DFT results

1. HfZrO4 (HZO) (No. 7), F_O–La_Zr, polar orthorhombic phase, Hf and Zr in alternate (001) planes, charge +1, spin 1/2, on the O site with 2 Hf and 1 Zr at a mean 2.11 Å, about C1 symmetry, nucleus: F with 2 Hf at 2.11 to 2.19 Å and 1 La at 2.47 Å, part of the defect, 3.42 Å from the atom with the most spin: HSE06 (remark: a lower, rearranged state exists; in a test radical the isotropic part was over 25% off the all-electron value) isotropic part of the fluorine-19 hyperfine coupling 0.20 MHz, axial component b of the fluorine-19 hyperfine interaction (A∥ = a_iso + 2b) 1.29 MHz
2. Si (silicon), B_Si–Pt_Si, total magnetic moment 0 μB for q = +1 and 1 μB for q = 0: HISS (remark: such values missed their lab check) photon energy of vertical emission on electron capture at charge +1, if radiative 0.96 eV, vertical optical ionization energy, electron to the conduction band, initial charge state 0 1.16 eV, vertical photoluminescence energy for hole capture at charge 0 0.26 eV, vertical optical ionization energy, hole to the valence band, initial charge state +1 0.46 eV
3. single Pb atom on freestanding 1T-HfS2 monolayer with two S vacancies at nearest sites on opposite faces, at its adsorption site: r2SCAN+rVV10 (remark: the spin state depends on the k-mesh) atomic moment of lead by Hirshfeld analysis 0.03 μB, N↑ − N↓ 0.0 μB
4. non-crystalline In-Ga oxide of metal composition In:Ga = 1:2, Ga atom (bonded to 4 O; 3.58 Å from the defect) at an O vacancy (charge +2; the missing O was bonded to 1 In and 2 Ga; nearest metals Ga at 1.8 Å, In at 2.1 Å, Ga at 2.6 Å, Ga at 3.2 Å and In at 3.3 Å): r2SCAN (remark: not checked against measurements; a learned potential made the glass; includes a lasting rearrangement of the glass; without the cell's charged background, about 0.2 eV higher per unit of positive charge; with the core hole its sign may differ) initial-state ΔBE(Ga 1s) vs. the Ga mean in the defect-free film 0.85 eV, initial-state gallium 1s core-electron binding energy minus that of the same atom without the defect 0.47 eV
5. amorphous InGaZnO_x (In/Ga/Zn molar ratio 2/1/3), O atom (bonded to 2 In and 2 Zn at 1.98 to 2.25 Å), defect-free quenched configuration #7: HSE06 on r2SCAN geometries (remark: such values missed their lab check; a learned potential made the glass) C_Q(¹⁷O) 2.55 MHz
6. wurtzite Al0.86B0.14N(0001) film sandwiched between Si-terminated NiSi2(111) electrodes under short-circuit conditions, 8 cation planes thick, ordered alloy with zigzag chains of the rarer cation, fluorite-type NiSi2 strained to fit the film, abrupt single-domain model, planes counted from the interface that the polarization points away from: r2SCAN+rVV10 (remark: not checked against measurements; the electrode is strained by up to 5.8%; an electrode reconstructed) N(EF) in cation plane 1 0.0057 per eV per cation, N(EF) in cation plane 2 0.00096 per eV per cation, N(EF) in cation plane 3 9e-05 per eV per cation, N(EF) in cation plane 4 1.5e-05 per eV per cation, N(EF) in cation plane 5 5.2e-05 per eV per cation, N(EF) in cation plane 6 0.00046 per eV per cation
7. single Fe adatom at a type-A step edge (square microfacet) of Re(0001): transition-state theory on PBEsol with r2SCAN+rVV10's prefactor (remark: the same calculation in r2SCAN+rVV10 missed its lab check on barriers; the prefactor is assumed, and may be tenfold off) exchange rate per path for step descent at 25 °C 5.0 s⁻¹, exchange rate per path for step descent at 100 °C 1100 s⁻¹, exchange rate per path for step descent at 250 °C 560000 s⁻¹, exchange rate per path for step descent at 400 °C 1.7e+07 s⁻¹
8. GaF3(01-12) with an extra GaF3 formula unit, ligand transfer F* + Hhfac → hfac* + HF, which hands hfac to the added Ga atom (originally bonded to 6 F), 2.01 nm^2 surface supercell: ωB97M-V//r2SCAN+rVV10 (remark: not checked against measurements; a surface atom is also pulled from its site) energy of the separated products relative to the separated reactants -0.40 eV, ΔE_rxn (separated reactants → adsorbed products, before desorption) -0.85 eV, energy to desorb the gaseous product 0.45 eV
9. monoclinic zirconia (No. 14), C_O–Mg_Zr, charge -1, spin 1/2, on the O site with 3 Zr at a mean 2.09 Å, about C1 symmetry, nucleus: Zr with 6 O at 2.05 to 2.29 Å and 1 C at 2.61 Å, 2.61 Å from the atom with the most spin: r2SCAN on HSE06 geometries (remark: this charge is never the stable one; the isotropic part is numerically unsure by about 3 MHz; the isotropic part lacks core polarization; in a test radical the isotropic part was over 25% off the all-electron value) isotropic component of the ⁹¹Zr hyperfine tensor -57.4 MHz
10. reaction iPr-amd* → CH3CH(CH3)NC(CH3)N* + CH3CHCH3* on Al/Cu-terminated θ-CuAl2(101), iPr-amd: N,N'-diisopropylacetamidinate: harmonic transition-state theory on r2SCAN+rVV10//rev-vdW-DF2 (remark: the same calculation in rev-vdW-DF2 missed its lab check on barriers) 200 °C forward rate constant, log10(k/s⁻¹) -3.8, 300 °C forward rate constant, log10(k/s⁻¹) -0.7, 400 °C forward rate constant, log10(k/s⁻¹) 1.5, log10 kb (s⁻¹ per site, unit coverages) at 300 °C -8.1
11. GaP (F-43m), recoiling Ga atom, bonded to 4 P, 144-atom cell at 0 K, kicked along [-1 1 0.2], 43° from pointing at a bonded neighbour, on a line that passes 0.5 Å from the Ga atom 3.8 Å ahead, one trajectory after a recoil of 13.1 eV: r2SCAN molecular dynamics kinetic energy of the primary knock-on atom at 6.77 fs 12.29 eV, kinetic energy of the primary knock-on atom at 8.7 fs 11.81 eV, kinetic energy of the primary knock-on atom at 12.68 fs 10.61 eV, kinetic energy of the primary knock-on atom at 19.11 fs 8.87 eV, kinetic energy of the primary knock-on atom at 26.09 fs 7.65 eV, kinetic energy of the primary knock-on atom at 39.08 fs 5.41 eV
12. bare zinc-blende ZnS(110), recoil ejection of Zn from the surface, 1.22 nm² slab at 0 K, Zn launched along the outward normal from 0.56 Å below the top atom, 3 bonds to substrate S: r2SCAN molecular dynamics (remark: not checked against measurements) threshold recoil energy 7.22 eV, threshold recoil energy normalized to the frozen-atom removal energy 1.34
13. a-SiO2 with 4.1 surface OH sites per nm², band of the Si-O stretch of O bonded to Hf and Si (mixed with the motion of the slab's own bonds; one mode per cell) at the reacting site after the step O-H* + HfCl4 → O-HfCl3* + HCl, supercell cross-section 1.5 nm²: PBEsol (remark: not checked against measurements; one small patch, and a learned potential made the glass; the product may have lower forms) IR band intensity per simulation cell (electric field along the surface normal) 270 km/mol
14. bare Rh(111), ordered monolayer of the alkyne C8H6 (R-C≡CH → RCC* + ½ H2, R = phenyl), 4.6 molecules per nm², 2 per cell: r2SCAN+rVV10 on rev-vdW-DF2 geometries (remark: not checked against measurements) SAM formation energy per molecule vs the unfunctionalized surface and gas-phase precursor (negative if exothermic) -2.51 eV, substrate workfunction (WF) before SAM deposition 5.25 eV
15. hydroxylated wurtzite ZnO(0001) (5.6 bridging OH/nm²), surface Zn atom (bonded to 4 O; 1.1 Å below the adsorbate-free surface's top heavy atom) beside the adsorbed product of the step OH* + tBuOH → OtBu* + H2O, adsorbed at an areal density of 0.92/nm²: PBEsol ΔSCF on r2SCAN+rVV10 geometries (remark: the slab has an unscreened polarization field; the slab's own field lowers the top's lines by roughly 0.2 eV against the substrate's; the product may have lower forms) Zn 2p3/2 binding energy shift relative to the substrate peak 0.36 eV
16. gas-phase abstraction from Ta(CH3O)5 by atomic fluorine to form Ta(CH3O)4(HCHO) and HF: transition-state theory with Eckart tunneling on PBE0-D3(BJ)//ωB97X-D3(BJ) (remark: not checked against measurements; in ωB97M-V at 300 °C it's limited by collisions, so only an upper bound; overstated, as the saddle lies below the reactants) log10 k at 100 °C (high-pressure limit, k in cm³ molecule⁻¹ s⁻¹) -9.3, log10 k at 200 °C (high-pressure limit, k in cm³ molecule⁻¹ s⁻¹) -9.2, log10 k at 300 °C (high-pressure limit, k in cm³ molecule⁻¹ s⁻¹) -9.2, log10 k at 400 °C (high-pressure limit, k in cm³ molecule⁻¹ s⁻¹) -9.2
17. fragmentation of adsorbed CH3C(CH2)NCHCHNC(CH3)CH3 into CH3C(CH3)NCHCHN and CH3CCH2 adspecies on Al-terminated NiAl(100): harmonic transition-state theory on rev-vdW-DF2 (remark: this method missed its lab check on barriers; the barrier may be too low, as DFT didn't follow the whole path) 200 °C forward rate constant, log10(k/s⁻¹) 5.9, 300 °C forward rate constant, log10(k/s⁻¹) 7.3, 400 °C forward rate constant, log10(k/s⁻¹) 8.3, log10 kb (s⁻¹ per site, unit coverages) at 300 °C 5.5
18. amorphous In-Ga-Zn oxide (In:Ga:Zn = 3:1:1), O atom (bonded to 3 In and 1 Zn at 2.10 to 2.24 Å), defect-free, quenched sample 5: r2SCAN (remark: such values missed their lab check; a learned potential made the glass) C_Q(¹⁷O) -1.86 MHz, quadrupolar asymmetry parameter ηQ 0.77
19. SiO2/Si(110) stack, O atom (bonded to 2 Si at 1.62 Å with an angle of 127°; 2.2 Å from the defect's centre; 5.3 Å into the amorphous SiO2 from the interface) at a Si dangling bond (backed by three O) with added Cl (charge 0; 4.6 Å into the amorphous SiO2 from the interface) in a stack: r2SCAN ΔSCF on HSE06 geometries (remark: atoms' shifts narrowly missed their lab check; one small model of the interface) O 1s core-level shift relative to the same atom in the defect-free structure 0.19 eV
20. SiHI2 adsorbed on Si-terminated Mo3Si(110) precovered with 17.0 O per nm², 1.35 nm² cell: rev-vdW-DF2 (remark: the surface itself rearranges; the layer rearranges into a lower form than its reference; the layer has a lower arrangement that the search missed; the search may have missed a lower arrangement of the layer; may include a further rebuilding of the surface) q_ads (Bader) 0.14 e, work function shift upon adsorption -0.07 eV, highest harmonic vibrational frequency of the adsorbate 2161 cm^-1
21. the reaction SiH2Cl2* → SiHCl2* + H* on Si-terminated TaSi2(10-12) precovered with 7.9 Br per nm², 1.53 nm² cell: harmonic transition-state theory on optB88-vdW//rev-vdW-DF2 (remark: the same calculation in rev-vdW-DF2 missed its lab check on clean surfaces' barriers; the layer has a lower arrangement that the search missed; the surface itself rearranges; the layer rearranges into a higher form than its reference, and a lower one may exist; may include a further rebuilding of the surface; the barrier may be far too high, as the top wasn't joined to the reactant; no saddle, as the path falls straight to the products) log10 of the reactive sticking probability at 300 °C, assuming no blocking by the layer -17.1
22. aqueous cleavage of the Ga-O bond of Ga(OH)2(H2O)-OZn(OH)(H2O)2 (a cluster model of an oxide of In, Ga, Zn or Sn, such as IGZO or ITO) by HF with H3O⁺, microsolvated by 3 additional H2O, c(preassociated etchant) = 1 mol/L, entering ligand first adds to the metal center: PBE0-D3(BJ)/SMD//B3LYP-D4 (remark: this method missed its lab check; the metal has fewer neighbors than in many solids, so may react far more easily than its film; the metal may hold too few waters; ωB97M-V's barriers on metals are below measured ones; forms with a further bridge, which can be much lower, were left out) Gibbs free energy barrier at 25 °C (largest rise from the reactants or any preceding minimum) 46.7 kJ/mol, per-bond log10 TST rate (rate in s⁻¹) for 1 M preassociated etchant at T = 25 °C 4.6
23. wurtzite CdSe (P63mc) with Al on 6.25% of the Cd sites (1.1×10²¹ cm⁻³), periodic array of neutral dopants, at the undoped r2SCAN+rVV10 lattice, no spin-orbit coupling: r2SCAN (remark: the same calculation in HSE06 missed its lab check) electron optical effective mass 0.470 mₑ, Drude plasma frequency 1.80 eV
24. the aqueous cleavage of the Al-N bond of Al(OH)F(H2O)-NHAl(OH)2(H2O) (a cluster model of AlN) by HF, 3 further explicit waters, etchant at 1 mol/L, a path on which the metal first binds the new group: PBE0-D3(BJ)/SMD//B3LYP-D4 (remark: this method missed its lab check; the metal has fewer neighbors than in many solids, so may react far more easily than its film; the metal may hold too few waters; ωB97M-V's barriers on metals are below measured ones; forms with a further bridge, which can be much lower, were left out) Gibbs free energy barrier at 25 °C (largest rise from the reactants or any preceding minimum) 54.5 kJ/mol, common logarithm of the transition-state theory (TST) rate per bond per second in 1 molar etchant at 25 °C 3.2